Computed values

1. methylated amorphous SiO₂ as a model for SiOCH, with 2.8 Si–CH₃ nm⁻² and 1.4 OH nm⁻², H2 adsorbed on a full inhibitor layer of (dimethylamino)trimethylsilane (bound by SiMe3(NMe2) + H* → SiC3H9* + C2H7N; 0.7 per nm²), 1.45 nm² cell: transition-state theory on r2SCAN+rVV10 (remark: this method missed its lab check on layers' densities and losses; one patch of a glass that a learned potential made; the slab may have a lower form) log10 of the prefactor of molecular desorption in s⁻¹ at 250 °C 11.3, log10(k_des/s⁻¹) for molecular desorption at 150 °C 12.0, log10(k_des/s⁻¹) for molecular desorption at 250 °C 11.9, log10(k_des/s⁻¹) for molecular desorption at 350 °C 11.8, log10(k_des/s⁻¹) for molecular desorption at 450 °C 11.7
2. bare Pt(111) surface, H2 adsorbed, 1.07 nm² cell: transition-state theory on r2SCAN+rVV10 (remark: its electronic state is in doubt) log10 of the prefactor of molecular desorption in s⁻¹ at 250 °C 11.1, log10(k_des/s⁻¹) for molecular desorption at 150 °C 11.1, log10(k_des/s⁻¹) for molecular desorption at 250 °C 11.1, log10(k_des/s⁻¹) for molecular desorption at 350 °C 11.1, log10(k_des/s⁻¹) for molecular desorption at 450 °C 11.0
3. a-Si₃N₄ with an areal density of 4.3 per nm² for NH₂ and 4.3 per nm² for NH, H2 adsorbed on a full inhibitor layer of benzenethiol (bound by PhSH + NH2* → C6H5S* + NH3; 3.4 per nm²), 1.16 nm² cell: transition-state theory on r2SCAN+rVV10 (remark: this method missed its lab check on layers' densities and losses; one patch of a glass that a learned potential made; the slab has a lower form) log10 of the prefactor of molecular desorption in s⁻¹ at 250 °C 12.7, log10(k_des/s⁻¹) for molecular desorption at 250 °C 12.9, log10(k_des/s⁻¹) for molecular desorption at 350 °C 12.9, log10(k_des/s⁻¹) for molecular desorption at 450 °C 12.8
4. Cu2O(100) with 5.6 bridging OH per nm² (a model of copper's native oxide), H2 adsorbed, 1.43 nm² cell: transition-state theory on r2SCAN+rVV10 (remark: not checked against measurements) log10 of the prefactor of molecular desorption in s⁻¹ at 250 °C 12.2, log10(k_des/s⁻¹) for molecular desorption at 150 °C 12.2, log10(k_des/s⁻¹) for molecular desorption at 250 °C 12.3, log10(k_des/s⁻¹) for molecular desorption at 350 °C 12.2, log10(k_des/s⁻¹) for molecular desorption at 450 °C 12.2
5. bare Mo(110), H2 adsorbed on a full inhibitor layer of ethanol (bound by EtOH → C2H5O* + ½ H2; 5.9 per nm²), 1.54 nm² cell: transition-state theory on r2SCAN+rVV10 (remark: this method missed its lab check on layers' densities and losses; the reference surface relaxed to a lower form) log10 of the prefactor of molecular desorption in s⁻¹ at 250 °C 11.7, log10(k_des/s⁻¹) for molecular desorption at 150 °C 12.2, log10(k_des/s⁻¹) for molecular desorption at 250 °C 12.1, log10(k_des/s⁻¹) for molecular desorption at 350 °C 12.0, log10(k_des/s⁻¹) for molecular desorption at 450 °C 11.9
6. hydroxylated (1̄11) surface of monoclinic ZrO₂, with 4.5 bridging OH groups per nm², MoCl5 adsorbed on a full inhibitor layer of butylphosphonic acid (bound by BuPO3H2 + OH* → PC4H10O3* + H2O; 4.5 per nm²), 1.33 nm² cell: transition-state theory on r2SCAN+rVV10 (remark: not checked against measurements; the reference layer relaxed to a lower form; with estimated vibrations) log10 of the prefactor of molecular desorption in s⁻¹ at 400 °C 16.5